Calculated properties

Sb on a Si site at the Si-terminated NiSi2(111)/N-terminated TiN(111) coincidence interface, substituting for Si 3.2 Å from the interface plane, one solute atom per 0.88 nm², matched at 7:12 surface cells, rotated by 10.9°, TiN strained by -2.8% and -2.8%; r²SCAN (remark: not checked against measurements; an idealized interface, with no sites tried inside the TiN); segregation energy relative to a substitutional site in bulk NiSi2 (negative = favorable segregation): -1.20 eV